Simulation summary

bulk InAs (F-43m) in which 3.7% of the indium sites are occupied by beryllium (impurity density 6.6×10²⁰ cm⁻³), dopants: neutral and periodic, lattice: undoped r2SCAN+rVV10, site symmetry: -43m | DFT (r2SCAN) (remark: not checked against measurements) | average Be nearest-neighbor distance 2.351 Å | shift of Be away from its nominal lattice site 0.00 Å | mean NN distance dNN of the replaced atom (undoped host) 2.634 Å